Calculated properties

With r²SCAN, we obtain for hexagonal UNi<sub>2</sub>Al<sub>3</sub> [P6/mmm] (remark: not the ground state; doubtful; without LO-TO splitting) a highest Γ-point phonon frequency of 505 cm⁻¹.
With MACE-MPA-0 (machine-learned potential), we obtain for tetragonal Ni<sub>4</sub>Cu<sub>3</sub> [I4/mmm] a C44 of 104.7 GPa, a Poisson's ratio (Hill) of 0.312, a polycrystalline P-wave velocity of 5.421 km/s, an aggregate shear-wave velocity V<sub>S</sub> of 2.832 km/s and a Debye temperature derived from elastic moduli of 419.4 K.